Formula; Space group; Theory; Remark; Magnetization M [μB/atom]; experimental value
Sc3Se; Pnma; r²SCAN+rVV10; -; 0.00; -
Ba4Rh; Cmce; DFT-r2SCAN; the magnetic order is undecided; 0.08; -
Cu2NbO8Sr2Y; P4/mmm; r²SCAN+U; -; 0.00; -
BaPRu; P4/nmm; r²SCAN+rVV10; -; 0.00; -
La3Pd2Cu9; Immm; r²SCAN+rVV10; -; 0.00; -
NdNiSi2; Cmcm; DFT-r2SCAN; 4f moments left out; 0.00; -
In7O32V8W; C2/m; HSEsol; the magnetic order is undecided; 0.06; -
AgSe2Tb; I4_1md; DFT-HSE06; 4f moments left out; 0.00; -
Al2Nd2O7Sr; I4/mmm; DFT-HSE06; 4f moments left out; 0.00; -
PrRbTe4; P4/nbm; DFT-r2SCAN; 4f moments left out; 0.00; -
Au5Pd6Zr; Cmmm; DFT-r2SCAN; -; 0.00; -
Ag4In3LaO32Se8; C2/m; DFT-r2SCAN; -; 0.00; -
GeNa2S3; P2_1/c; r²SCAN+rVV10; -; 0.00; -
Ca7GeO48Pd8Te8; P3; DFT-r2SCAN; -; 0.00; -
Ba7Sr8VO4(O2)14; P1; r²SCAN0; the magnetic order is undecided; 0.02; -
GdFeO3-type barium zirconium trisulfide; -; r²SCANh; -; 0.00; -
BGdNi4; P6/mmm; DFT-r2SCAN; -; 1.17; saturation moment per atom 1.07 μB
α-zinc metaphosphate; -; DFT-HSE06; -; 0.00; -
ordered AgCd2AlTe0.125S3.875; Cm; r²SCANh; -; 0.00; -
CuSi23O48; P1; r²SCAN0; the magnetic order is undecided; 0.04; -
Hf2O5Sn; Pmmn; DFT-r2SCAN; -; 0.00; -
Ni15O16; R-3m; DFT-r2SCAN; the magnetic order is undecided; 0.00; -
Ta2NbTe6; P-31m; vdW-DF3-opt2; -; 0.00; -
Cd3Mg8S12Sr; P1; r²SCANh; -; 0.00; -